Within RPBE, zirconium oxide (ZrO$_{2}$) (Pca2$_{1}$, no. 29) (polar orthorhombic, shortest axis b and longest a, shear system (110)[001], other five stress components relaxed) (remark: not checked against measurements; the functionals may not fail in the same way; the crystal gives way abruptly) is found to have a critical engineering shear strain at the stress peak of 3.5 %.
S on O's site next to interstitial Li in α-quartz SiO2 (P3221) (net spin 1 μB at charge 0 and 0 μB at charge -1) was studied in hybrid DFT (HSE06) (remark: one charge is never the lowest (negative U); the carrier changes its orbital on the way; such barriers missed their lab check, and real ones can be far lower), where its ΔE$_{b}$ for electron capture, q = 0 (classical, from potential energy curves along the configuration coordinate) equals 0.06 eV, its non-radiative electron-capture barrier by Marcus theory, starting from charge state 0 equals 0.02 eV and its non-radiative hole-capture barrier by Marcus theory, starting from charge state -1 equals 1.47 eV.
The reaction Si-C + HBr → Si-Br + H-C of one molecule with one Si-C bond in amorphous SiOCN with 11 at.% H (Si$_{40}$O$_{40}$N$_{18}$C$_{10}$H$_{14}$ model) (one representative bond, r = 1.88 Å, attacked atom Si (neighbors O ×2, N ×1, C ×1), leaving atom C (neighbors H ×2, Si ×2, angles to the bond 106°/106°/129°)) was studied in r2SCAN on r2SCAN+rVV10 geometries (remark: the same calculation in r2SCAN+rVV10 missed its lab check on reaction energies; the glass is a bond-switching model), where its energy change on reaction, starting from the free gas and the gas-free glass (negative when favoured) equals 1.28 eV.
Within r2SCAN+rVV10, originally bare NbN(100) in which 1.3 N per nm² were replaced by 3 F apiece (in-plane supercell area: 0.78 nm2) is found to have a WF of 5.07 eV and a Φ(modified) − Φ(unmodified) of 1.90 eV.
the gas-phase protolysis SiCl4 + (CH3)2NNH2 → SiCl3NHN(CH3)2 + HCl was studied in PBE0-D3(BJ)//ωB97X-D3(BJ), where its Δ$_{r}$H(298 K) equals 8.9 kJ/mol.
Within r2SCAN+rVV10, the reaction Al* + 3 HCl(g) + 2 N2H4(g) → Al vacancy holding 3 H + AlCl3(N2H4)2(g) at a top Al atom (originally bonded to 3 O) on bare α-Al2O3(0001) (1.37 nm² cell) (remark: not checked against measurements) is found to have a ΔE$_{overall}$ per atom removed of -4.38 eV.
An O atom (bonded to 1 In, 1 Ga and 2 Zn; 2.50 Å from the defect) at an O vacancy with one H 3.7 Å away (charge -1; as H on metal; the missing O was bonded to 1 Ga and 3 Zn; the metals nearest to the vacant site are Ga at 1.3 Å, Ga at 1.7 Å, Zn at 2.3 Å, Zn at 3.3 Å and Zn at 3.4 Å) in amorphous In-Ga-Zn oxide (In:Ga:Zn = 1:3:6) was studied in LAK on r2SCAN geometries (remark: such values missed their lab check; a learned potential made the glass; metals trap two of the electrons, and in HSE06 such forms are almost never as stable as charge +1; the sign means little, as η is near 1), where its C_Q(¹⁷O) equals -1.65 MHz.
An O atom (bonded to 3 Ga; 2.63 Å from the defect) at an O vacancy holding one H (charge -1; as H on metal; the missing O was bonded to 2 Ga and 2 Zn; nearest metals Ga at 1.8 Å, Zn at 2.1 Å, Zn at 2.1 Å, Ga at 2.4 Å and Ga at 3.3 Å) in a-GaZnO (Ga:Zn = 2:1) was studied in DFT (r2SCAN) (remark: not checked against measurements; a learned potential made the glass; metals trap two of the electrons; includes a lasting rearrangement of the glass; without the cell's charged background, about 0.2 eV higher per unit of positive charge; with the core hole its sign may differ), where its O 1s BE shift (initial state only) vs. mean O BE of the defect-free film equals 0.28 eV and its O 1s binding energy shift in the initial-state approximation, relative to the same atom without the defect equals -0.16 eV.
Migration of the argon interstitial in titanium trialuminide (TiAl$_{3}$) (I4/mmm, no. 139) (stable site: Ar in place of Al, Al pushed out, slowest path, the [001] direction) was studied in r2SCAN + harmonic transition-state theory (remark: not checked against measurements; the lowest interstitial has a host atom off its site, which may take a high barrier to reach; in the undisturbed crystal it would dissolve less, bind to vacancies much more strongly and perhaps move faster; one saddle of the network is mostly a move of host atoms, with an assumed prefactor; most of the impurity would be trapped at vacancies, so a measured diffusivity would be lower; reaching this path from the most stable site may cost more), where its log10 of the diffusion coefficient in m²/s at 100 °C equals -32.7, its log10 of the diffusion coefficient in m²/s at 400 °C equals -21.2, its log10 of the diffusion coefficient in m²/s at 800 °C equals -15.9, its effective activation energy of diffusivity, −k$_{B}$ d(ln D)/d(1/T), at 400 °C equals 1.91 eV and its log₁₀[D₀/(m² s⁻¹)] at 400 °C equals -6.9.
A pair made of a hafnium-for-gallium substitution and a gallium vacancy in beta-gallia (charge -1, spin 1/2, on the Ga site with 4 O at a mean 1.84 Å and the Ga site with 4 O at a mean 1.84 Å, about Cs symmetry, nucleus: Ga with 6 O at 1.93 to 2.11 Å, 1.99 Å from the atom with the most spin, mean of 2 alike) was studied in DD-PBE0 on HSE06 geometries (remark: this charge is never the stable one; the isotropic part lacks core polarization), where its ⁶⁹Ga isotropic hyperfine coupling equals -83.1 MHz and its ⁶⁹Ga anisotropic hyperfine parameter b (A∥ = a + 2b) equals -0.78 MHz.
A pair made of carbon at an interstitial site and a lithium vacancy in lithium aluminide (LiAl) (Fd-3m, no. 227) (in a hole beside the vacant site) was studied in RPBE + defect scattering theory (remark: not checked against measurements; may depend on the cell's size), where its Δρ$_{0}$/c in the dilute limit equals 116 μΩ cm per at.%.
Zr on In's site next to a vacancy of In in bixbyite In2O3 (Ia-3) (charge -1, spin 1/2, on the In site with 6 O at a mean 2.18 Å and the In site with 6 O at a mean 2.19 Å, about C1 symmetry, nucleus: O with 4 In at 2.16 to 2.22 Å, 2.66 Å from the atom with the most spin) was studied in r2SCAN on HSE06 geometries (remark: this charge is never the stable one), where its N↑ − N↓ in the atom's Voronoi cell equals 0.074 electrons.
Within PBEsol on r2SCAN geometries, an added Si atom in a-Ru$_{72}$B$_{28}$ (inserted into the largest voids, then relaxed, average over sites) (remark: not checked against measurements; a learned potential made the glass) is found to have a dissolution energy relative to bulk Si of -0.75 eV and a saddle-point solution energy of the lowest-barrier hop vs. bulk Si of 0.54 eV.
Within RPBE//r2SCAN+rVV10, SrTiO$_{3}$(001) (tetragonal, TiO$_{2}$-terminated), bare before adsorption of 9.9 HF per nm² (in-plane supercell area: 1.21 nm2) (remark: a rebuilt layer, which a real surface needn't reach) is found to have a vacuum level shift relative to the unmodified surface, referenced to the electrostatic potential deep in the slab of 0.86 eV.
Ga-doped cubic ZnS (F-43m) with 6.25% of the Zn sites substituted (1.6×10²¹ cm⁻³) (neutral dopants on a regular lattice, r2SCAN cell of the dopant-free crystal, SOC off) was studied in TASK on r2SCAN geometries (remark: not checked against measurements), where its mean energy of the minority-spin Ga s level in the conduction band (above the valence band edge) equals 3.84 eV, its bottom of the minority-spin Ga s level in the conduction band (above the valence band edge) equals 3.58 eV, its top of the minority-spin Ga s level in the conduction band (above the valence band edge) equals 3.90 eV, its filling of the minority-spin Ga s level in the conduction band equals 0.0 % and its share on Ga of the minority-spin Ga s level in the conduction band equals 44 %.
The recoil ejection of CuH from the surface of H-modified Cu(110) (1.4 H nm⁻² added to the bare surface) (single trajectory, E$_{recoil}$ = 4.787 eV, whole-group kick of CuH (shared ligands counted) outward along the surface normal, 7 Cu-Cu + 2 H-Cu anchoring bonds, Cu depth 0.51 Å below the highest atom, 0.72 nm² cell at 0 K) was studied in r2SCAN molecular dynamics, where its height gain of the CuH after 151.06 fs equals 3.52 Å and its height gain of the CuH after 195.06 fs equals 4.00 Å.
Within LC-ωPBE-D3(BJ)/SMD//B3LYP-D4, the aqueous cleavage of the Si-O bond of Si(OSiH3)2(O⁻)-OSiH3 (a cluster model of SiO2 in an alkali) by H3PO4 (extra explicit waters: 3, etchant: 1 M, mechanism: associative) (remark: this method missed its lab check) is found to have a Gibbs free energy barrier at 25 °C (largest rise from the reactants or any preceding minimum) of 55.7 kJ/mol and a common logarithm of the transition-state theory (TST) rate per bond per second in 1 molar etchant at 25 °C of 3.0.
A surface O atom (bonded to Ti, and to Ti of the adsorbate; accepting an H bond from O; 0.1 Å above the adsorbate-free surface's top heavy atom) beside the adsorbed product of the step O-H* + Ti(NEtMe)4 → O-Ti(NEtMe)3* + HNEtMe on hydroxyl-covered anatase TiO$_{2}$(001) with a terminal OH density of 4.7 × 10¹⁴ cm⁻² (coverage 0.78 × 10¹⁴ cm⁻²) was studied in PBEsol ΔSCF on r2SCAN+rVV10 geometries (remark: its lab check passed, but had no case like this; the real surface's full reconstruction is left out; the product may have lower forms), where its O 1s BE (vs. E$_{vac}$ of the adsorbate-free surface, one-point calibration to experiment) equals 535.64 eV and its O 1s BE shift from the substrate signal equals -0.04 eV.
Copper at an interstitial site in rutile stannic oxide (P4$_{2}$/mnm, no. 136) (charge state +2, 1 unpaired electron, free-carrier scattering neglected, defect concentration 1×10²⁰ cm⁻³, directionally averaged) was studied in PBEsol (partly with r2SCAN force constants) + T-matrix and Boltzmann transport (remark: the same calculation in r2SCAN missed its lab check on dopants that give free carriers; the defect's scattering is probably a little low; leaves out scattering by the defect's spin or reorientation), where its relative decrease in lattice thermal conductivity κ$_{L}$ at room temperature equals 37 % and its defect contribution to the thermal resistivity at room temperature equals 15 m K/kW.
A pair made of a calcium-for-yttrium substitution and a fluorine-for-oxygen substitution in cubic yttrium(III) oxide (Ia-3, no. 206) (charge 0, on the Y site with 6 O at 2.28 Å, atom: F with 3 Y at 2.33 to 2.46 Å, 1 Ca at 2.43 Å and 4 O at 2.86 to 2.99 Å, part of the defect) was studied in PBEsol ΔSCF on r2SCAN geometries (remark: such values missed their lab check, which had only other elements), where its F 1s BE shift referenced to the fluorine-on-oxygen defect with charge +1 equals -0.44 eV.
a V_O defect in the vicinity of the interface between HfO$_{2}$/SiO$_{2}$ and Si$_{0.5}$Ge$_{0.5}$(001) coherently strained to Si (0.3 Å into the Si0.5Ge0.5 from interface 1, the upper (001) face of Si0.5Ge0.5 against SiO2, total charge 0, reaction: Si-Si + HF → Si-F + H-Si) was studied in hybrid DFT (HSE06) (remark: one path at one site in one model; an end point may not be fully relaxed; more than one step, with one saddle converged; not checked against measurements), where its forward activation energy equals 1.14 eV and its E$_{TS}$ − E$_{FS}$ equals 1.82 eV.
the CH$_{2}$CH adsorbate on Rh(100) was studied in rev-vdW-DF2, where its d(C_ads–Rh_surf), shortest equals 2.04 Å, its d(H_ads–Rh_surf), shortest equals 1.81 Å, its largest C-H bond length inside the adsorbate equals 1.20 Å and its d_C–C of the adsorbed species equals 1.46 Å.
Within hybrid DFT (HSE06), a pair made of a scandium-for-hafnium substitution and a tungsten-for-hafnium substitution in m-hafnium dioxide (lowest-energy configuration for each charge state) (remark: not checked against measurements) is found to have a (0/-) acceptor level above the valence band of 3.72 eV, a ∂(ε(0/-1) − E$_{VBM}$)/∂P of 15 meV/GPa and a d[E$_{C}$ − ε(0/-1)]/dP of -14 meV/GPa.
Within harmonic transition-state theory on optB88-vdW//rev-vdW-DF2, the reaction CF2CCHC(CF2)OH* → CF2CCHC(CF2)O* + H* on Al/Cu-terminated θ-CuAl2(101) (remark: the same calculation in rev-vdW-DF2 missed its lab check on barriers) is found to have a log10(k$_{1}$/s⁻¹), forward step, T = 200 °C of 8.8, a log10(k$_{1}$/s⁻¹), forward step, T = 300 °C of 9.6, a log10(k$_{1}$/s⁻¹), forward step, T = 400 °C of 10.1, a lg(k$_{rev}$/s⁻¹) at 300 °C, site-normalised, unit coverages of 0.1 and a log₁₀ of the surface reaction probability per collision from the gas phase at 300 °C of 0.0.